{"compound": "CuAg3Cd2Ge2S4Se4", "space_group": "C2", "method": "HSE06 hybrid DFT", "calculated smallest direct gap [eV]": 1.177}
{"compound": "TaNbAsO7F", "space_group": "Amm2", "method": "TPSS", "remark": "doubtful: the gap is so narrow that the bands may be crossed or inverted", "calculated smallest direct gap [eV]": 0.648}